bare Ru(0001) surface, HfCl4 adsorbed on a full inhibitor layer of butanal (bound by butanal → C4H7O* + ½ H2; 3.8 per nm²), A = 1.57 nm², P = 10 Pa; transition-state theory on optB88-vdW//r²SCAN+rVV10 (remark: not checked against measurements; it binds more strongly between the inhibitors; with estimated vibrations); log10 of the equilibrium fractional coverage by the intact molecule, ignoring reactions (250 °C): -7.7
amorphous Si<sub>3</sub>N<sub>4</sub>, surface groups: 4.3 NH<sub>2</sub>/nm² + 4.3 NH/nm², methoxo(methyl)bis(methylcyclopentadienyl)hafnium adsorbed on a full inhibitor layer of acetic acid (bound by AcOH + NH2* → C2H3O2* + NH3; 4.3 per nm²), A = 1.16 nm², P = 10 Pa; transition-state theory on ωB97M-V//r²SCAN+rVV10 (remark: not checked against measurements; one patch of a glass that a learned potential made; the slab has a lower form; with estimated vibrations); log10 of the equilibrium fractional coverage by the intact molecule, ignoring reactions (250 °C): -6.3